MoAl₈ (I4/mmm) / LDA+SOC / density of states within about 0.2 eV of the Fermi energy: 0.488 states/eV per atom
URhP₂ (P4/nmm) / rMS-RPBEl / density of states within about 0.2 eV of the Fermi energy: 1.105 states/eV per atom